Q: What does r2SCAN+rVV10 give for MgPTe$_3$ (space group C2/m, monoclinic)?
A: The mean phonon frequency ⟨ω⟩ for Mg atoms is 197 cm-1, the mean phonon frequency ⟨ω⟩ for P atoms is 331 cm-1 and the mean phonon frequency ⟨ω⟩ for Te atoms is 93 cm-1.

Task: estimate the r2SCAN+U result for ZnCo(PO4)(OH) (space group P-1).
Answer: mean phonon frequency ⟨ω⟩ for Zn atoms 182 cm-1, mean phonon frequency ⟨ω⟩ for Co atoms 208 cm-1, mean phonon frequency ⟨ω⟩ for H atoms 1691 cm-1, mean phonon frequency ⟨ω⟩ for P atoms 643 cm-1 and mean phonon frequency ⟨ω⟩ for O atoms 499 cm-1

Task: estimate the r2SCAN meta-GGA result for Dy$_2$O$_3$ (space group Ia$\bar{3}$, cubic).
Answer: mean phonon frequency ⟨ω⟩ for Dy atoms 147 cm-1 and mean phonon frequency ⟨ω⟩ for O atoms 411 cm-1

Task: estimate the r2SCAN meta-GGA result for ZnGeO3 (space group Pnma).
Answer: mean phonon frequency ⟨ω⟩ for Zn atoms 175 cm-1, mean phonon frequency ⟨ω⟩ for Ge atoms 276 cm-1 and mean phonon frequency ⟨ω⟩ for O atoms 476 cm-1

Q: What does r2SCAN meta-GGA give for ZnGaPS (space group R3m, rhombohedral)?
A: The mean phonon frequency ⟨ω⟩ for Zn atoms is 147 cm-1, the mean phonon frequency ⟨ω⟩ for Ga atoms is 183 cm-1, the mean phonon frequency ⟨ω⟩ for P atoms is 324 cm-1 and the mean phonon frequency ⟨ω⟩ for S atoms is 271 cm-1.

Task: estimate the r2SCAN+U result for Sr$_2$AlWO$_6$ (space group I4/mmm, tetragonal).
Answer: mean phonon frequency ⟨ω⟩ for Sr atoms 134 cm-1, mean phonon frequency ⟨ω⟩ for Al atoms 404 cm-1, mean phonon frequency ⟨ω⟩ for W atoms 199 cm-1 and mean phonon frequency ⟨ω⟩ for O atoms 426 cm-1

Q: What does r2SCAN meta-GGA give for BaSrMgSi$_2$O$_7$ (space group P2$_1$, monoclinic)?
A: The mean phonon frequency ⟨ω⟩ for Ba atoms is 107 cm-1, the mean phonon frequency ⟨ω⟩ for Sr atoms is 132 cm-1, the mean phonon frequency ⟨ω⟩ for Mg atoms is 358 cm-1, the mean phonon frequency ⟨ω⟩ for Si atoms is 588 cm-1 and the mean phonon frequency ⟨ω⟩ for O atoms is 473 cm-1.

Q: What does r2SCAN meta-GGA give for 2-MnP$_4$ (space group P$\bar{1}$, triclinic)?
A: The mean phonon frequency ⟨ω⟩ for Mn atoms is 312 cm-1 and the mean phonon frequency ⟨ω⟩ for P atoms is 350 cm-1.

Task: estimate the r2SCAN meta-GGA result for Ta$_4$FeP (space group P4/mcc, tetragonal).
Answer: mean phonon frequency ⟨ω⟩ for Ta atoms 127 cm-1, mean phonon frequency ⟨ω⟩ for Fe atoms 213 cm-1 and mean phonon frequency ⟨ω⟩ for P atoms 317 cm-1

Q: What does r2SCAN+rVV10 give for Pt$_2$GeO$_6$ (space group C2/m, monoclinic)?
A: The mean phonon frequency ⟨ω⟩ for Pt atoms is 210 cm-1, the mean phonon frequency ⟨ω⟩ for Ge atoms is 258 cm-1 and the mean phonon frequency ⟨ω⟩ for O atoms is 529 cm-1.

Task: estimate the r2SCAN+U result for MnZrF$_6$ (space group R$\bar{3}$, rhombohedral).
Answer: mean phonon frequency ⟨ω⟩ for Mn atoms 206 cm-1, mean phonon frequency ⟨ω⟩ for Zr atoms 243 cm-1 and mean phonon frequency ⟨ω⟩ for F atoms 264 cm-1

Task: estimate the r2SCAN meta-GGA result for ScCoGe (space group Pnma).
Answer: mean phonon frequency ⟨ω⟩ for Sc atoms 209 cm-1, mean phonon frequency ⟨ω⟩ for Co atoms 194 cm-1 and mean phonon frequency ⟨ω⟩ for Ge atoms 191 cm-1